SrNi2Al9 [P6/mmm]
functional: HSE06
density of states within about 0.4 eV of the Fermi level: 0.289 states/eV per atom

TaNbAl6 [P4/mmm], on the lattice of TaNbW6
functional: PBEsol
density of states within about 0.2 eV of the Fermi level: 0.998 states/eV per atom

CsKAuSb [P21/m]
functional: HLE16
mean electronic relative permittivity: 5.468
long-wavelength refractive index (mean over directions): 2.338

MgZnO2 [P4/mmm]
functional: PET-OMat-S (machine-learned potential)
volume: 10 Å³/atom